Computed values

We ran DFT-r2SCAN on Si on Y's site next to interstitial H in cubic Y2O3 [Ia-3] (charge 0, on the Y site with 6 O at 2.28 Å) (remark: such values missed their lab check, which had only other elements) and found that its initial-state Y 3d binding-energy shift from the perfect crystal (mean over 2 atoms 3.5 Å from the defect's centre) is 0.22 eV, its initial-state Y 3d binding-energy shift from the perfect crystal (mean over 3 atoms 3.8 Å from the defect's centre) is -0.21 eV and its initial-state Y 3d binding-energy shift from the perfect crystal (mean over 2 atoms 4.2 Å from the defect's centre) is 0.24 eV.